{"compound": "a regular Hf-O bond near the interface of amorphous HfO2 on amorphous SiO2 (model 2)", "system": "0.9 Å into the amorphous HfO2 from interface 1, total charge 0, reaction: among the atoms of Hf-O + H2, a step that breaks Hf-O and H-H and forms Hf-O, Hf-H, Hf-O and O-H", "method": "r2SCAN + harmonic transition-state theory", "remark": "one path at one site in one model; a more direct path may be much lower; may include a change elsewhere in the stack; the end differs between HSE06 and r2SCAN; only H's modes are counted; no tunnelling; not checked against measurements", "hydrogen/deuterium rate ratio of the back reaction at 125 °C": 1.5, "hydrogen/deuterium rate ratio of the back reaction at 400 °C": 1.5}